Simulation summary

indium gallium zinc oxide (InGaZnO4) (space group P2/m, no. 10), Ga_{i}, Ga and Zn ordered in rows, charge +2, spin 1/2, about Cs symmetry, nucleus: In with 4 O at 2.07 to 2.12 Å, 2 Ga at 2.47 to 2.92 Å and 2 Zn at 2.89 Å, part of the defect and with the most spin / PBEsol on HSE06 geometries (remark: this charge is never the stable one) / ¹¹⁵In nuclear quadrupole coupling constant: -95.2 MHz / ∫(ρ↑ − ρ↓) dV over the atom's Voronoi cell: 0.139 electrons
bixbyite In2O3 (space group Ia-3), Mg on In's site next to a vacancy of In, charge -1, spin 1/2, on the In site with 6 O at a mean 2.18 Å and the In site with 6 O at a mean 2.19 Å, about C1 symmetry, nucleus: In with 6 O at 2.14 to 2.42 Å, 3.28 Å from the atom with the most spin / DD-PBE0 on HSE06 geometries / ¹¹⁵In nuclear quadrupole coupling constant: 207 MHz / ∫(ρ↑ − ρ↓) dV over the atom's Voronoi cell: -0.001 electrons